Simulation summary

We ran SCAN on a neutral Si vacancy in 2H-SiC (P63mc) (36-atom cell, C-rich) (remark: doubtful: it includes the strain energy of another functional's geometry) and found that its E_f is 7.04 eV.
We ran DFT (PBE) on the neutral Ca_Pb defect in B4 C4 Ca1 Pb1 (#97) (40-atom cell) and found that its average outward displacement of the defect's nearest neighbors is -0.075 Å and its max. displacement of host atoms is 0.117 Å.
When a thin (001)-oriented layer of Co (about 14 Å thick) is calculated with r2SCAN meta-GGA, the magnetic moment is 1.83 Bohr magnetons per atom.
We ran DFT (PBE) on the Au1 Sb2(0 0 1) surface (#205) (6.7 Å film) and found that its density of electronic states g(E) within roughly 0.2 eV on either side of the Fermi level is 0.630 states/eV per atom.
We ran optB88-vdW on the Co1 Ge1 Pt1 Si1(0 1 0) surface (#26) (12.1 Å film) (remark: doubtful: it includes the strain energy of another functional's geometry) and found that its surface energy is 1.88 J/m^2.
We ran DFT (PBE) on Fe1 S1 Te1 (#31) (remark: doubtful: it includes the strain energy of another functional's geometry) and found that its enthalpy of formation is -0.27 eV atom⁻¹.
We ran DFT (PBE) on Ga1 In2 N3 (#8) and found that its enthalpy of formation is -0.03 eV atom⁻¹.
We ran DFT (PBEsol) on ScInGa2O6 (R3) and found that its ⟨ε_∞⟩ is 4.677, its direction-averaged n(0) is 2.163 and its birefringence Δn (n_e − n_o) is -0.062.